Simulation summary

We ran DFT-PBEsol on Cu/Ti(0001) (single adatom, 3% biaxial compression) (remark: the program warned about an electronic state; the clean slab's structure differs between functionals) and found that its minimum adatom–Ti distance at the TS of the lowest-barrier hop is 2.46 Å, its height above the topmost atom of the clean surface at the saddle point of the lowest-barrier hop is 1.47 Å and its magnitude of the adatom's Hirshfeld magnetic moment (spin only) at the easiest hop's transition state is 0.00 μ_B.